{"compound": "Zr4AuIn3", "space_group": "#123", "system": "point defect Hf(Zr) (next to 8 In and 4 Zr), 1/16 substitution", "method": "PET-MAD-S 1.6 (machine-learned potential)", "substitutional energy [eV]": 0.4}
{"compound": "Au7In6Sn2", "space_group": "#146", "system": "point defect Ge(Sn) (10-fold site), 1/4 substitution", "method": "DFT-r2SCAN", "substitutional energy [eV]": 0.2}
{"compound": "In2Ga2PAs3", "space_group": "#5", "system": "point defect Ge(As) (site 1 of 2), 1/12 substitution", "method": "PET-OMat-S+D3(BJ) (machine-learned potential)", "substitutional energy [eV]": 0.9}
{"compound": "Mn2Ga3", "space_group": "#83", "system": "point defect Sn(Ga) (next to 8 Ga and 4 Mn), 1/18 substitution", "method": "DFT-r2SCAN", "substitutional energy [eV]": 1.2}
{"compound": "Mg5ZnO6", "space_group": "#155", "system": "point defect N(O) (site 1 of 3), 1/24 substitution", "method": "r2SCAN+rVV10", "substitutional energy [eV]": 6.0}
{"compound": "BaCrS2", "space_group": "P4/nmm", "system": "Cu substituting for Cr, 1 in 8", "method": "MACE-MPA-0 (machine-learned potential)", "substitutional energy [eV]": -0.1}
{"compound": "Zr5AgIn4", "space_group": "#123", "system": "point defect Hg(In) (site 1 of 2), 1/16 substitution", "method": "SevenNet-0 (machine-learned potential)", "substitutional energy [eV]": 0.3}
{"compound": "red lead", "space_group": "#55", "system": "point defect Li(Pb) (site 1 of 2), 1/12 substitution", "method": "DFT-PBEsol", "substitutional energy [eV]": 1.8}
{"compound": "Mo3VSeTe7", "space_group": "#156", "system": "point defect Br(Te) (site 6 of 7), 1/21 substitution", "method": "DFT (LDA)", "remark": "doubtful: it includes the strain energy of another functional's geometry", "substitutional energy [eV]": -1.2}
{"compound": "SrCu2GeSe4", "space_group": "Ama2", "system": "Ga substituting for Ge, 1 in 4", "method": "PET-OMat-S (machine-learned potential)", "substitutional energy [eV]": -0.6}
{"compound": "Cu2ZnIn2S5", "space_group": "P1", "system": "Si substituting for In (site 1 of 2), 1 in 8", "method": "DFT-HSE06", "substitutional energy [eV]": 1.6}
{"compound": "Sn2GeSi3N8", "space_group": "C2/m", "system": "In substituting for Si (6-fold site), 1 in 6", "method": "SevenNet-0 (machine-learned potential)", "substitutional energy [eV]": 2.8}
{"compound": "Hf6PdCu", "space_group": "#12", "system": "point defect Ag(Cu), 1/4 substitution", "method": "BEEF-vdW", "remark": "doubtful: it includes the strain energy of another functional's geometry", "substitutional energy [eV]": 0.3}
{"compound": "In5Ga2P5As2", "space_group": "#44", "system": "point defect Sb(As) (next to 4 In), 1/4 substitution", "method": "PET-OMAD-S+D3(BJ) (machine-learned potential)", "substitutional energy [eV]": 0.6}
{"compound": "Ba2Au", "space_group": "I41/amd", "system": "Ni substituting for Au, 1 in 8", "method": "DFT-HSE06", "substitutional energy [eV]": 1.6}
{"compound": "luzonite Cu3AsS4", "system": "point defect Pb(Cu) (site 1 of 2), 1/15 substitution", "method": "MS-B86bl", "remark": "doubtful: it includes the strain energy of another functional's geometry", "substitutional energy [eV]": 0.9}
{"compound": "Sc2GaAl3N6", "space_group": "P4mm", "system": "Ca substituting for Sc (site 1 of 2), 1 in 8", "method": "r2SCAN+SOC", "substitutional energy [eV]": 4.5}
{"compound": "GaAl4BP6", "space_group": "P1", "system": "Cd substituting for Al (site 2 of 4), 1 in 8", "method": "MACE-MPA-0 (machine-learned potential)", "substitutional energy [eV]": 1.3}
{"compound": "Cd8Se5Te3", "space_group": "Pm", "system": "Sb substituting for Se (site 1 of 5), 1 in 10", "method": "DFT-r2SCAN", "substitutional energy [eV]": 2.3}
{"compound": "beta-bismuth niobate", "system": "point defect Si(Bi) (6-fold site), 1/4 substitution", "method": "DFT-HSE06", "substitutional energy [eV]": -1.0}
{"compound": "CuAlSeTe", "space_group": "#9", "system": "point defect Sb(Te), 1/8 substitution", "method": "DFT-HSE06", "remark": "doubtful: it includes the strain energy of another functional's geometry", "substitutional energy [eV]": 1.8}
{"compound": "LaCu2Sb2Se2O4", "space_group": "#139", "system": "point defect Co(Cu), 1/8 substitution", "method": "rVV10", "substitutional energy [eV]": 0.1}
{"compound": "Si11C", "space_group": "#25", "system": "point defect Sn(Si) (site 5 of 7), 1/44 substitution", "method": "SevenNet-0 (machine-learned potential)", "substitutional energy [eV]": 0.4}
{"compound": "Ba3Hf2BiO9", "space_group": "P-3", "system": "Eu substituting for Ba (site 2 of 2), 1 in 9", "method": "DFT-PBEsol", "remark": "doubtful: the cells may be in different spin or electronic states, so their differences needn't come from the stated change", "substitutional energy [eV]": -0.2}
{"compound": "InAl6P4As3", "space_group": "#160", "system": "point defect Ge(P) (site 3 of 4), 1/12 substitution", "method": "DFT-HSE06", "remark": "doubtful: it includes the strain energy of another functional's geometry", "substitutional energy [eV]": 2.4}
{"compound": "InGa2P3", "space_group": "#31", "system": "point defect C(P) (next to 1 Ga and 3 In), 1/12 substitution", "method": "PET-MAD-S 1.6 (machine-learned potential)", "substitutional energy [eV]": 2.6}
{"compound": "WC-type hafnium monosulfide", "space_group": "#187", "system": "point defect Br(S), 1/18 substitution", "method": "mBEEF", "remark": "doubtful: it includes the strain energy of another functional's geometry", "substitutional energy [eV]": 3.3}
{"compound": "In3Au3PdSn2", "space_group": "P3m1", "system": "Sb substituting for Sn (10-fold site), 1 in 8", "method": "PET-OMat-S (machine-learned potential)", "substitutional energy [eV]": 0.3}
{"compound": "In2Ga5Sb7", "space_group": "#119", "system": "point defect Zn(Ga) (site 1 of 3), 1/10 substitution", "method": "r2SCAN+rVV10", "substitutional energy [eV]": 0.5}
{"compound": "Rh10GeAs4", "space_group": "#12", "system": "point defect Ag(Rh) (site 4 of 5), 1/30 substitution", "method": "MACE-MPA-0 (machine-learned potential)", "substitutional energy [eV]": 1.3}
{"compound": "1T-PtSe2", "space_group": "P-3m1", "system": "Au substituting for Pt, 1 in 9", "method": "SCAN+rVV10", "substitutional energy [eV]": 1.9}
{"compound": "CoCu7", "space_group": "#10", "system": "point defect Ni(Cu) (site 4 of 5), 1/28 substitution", "method": "vdW-DF-cx", "remark": "doubtful: it includes the strain energy of another functional's geometry", "substitutional energy [eV]": 0.0}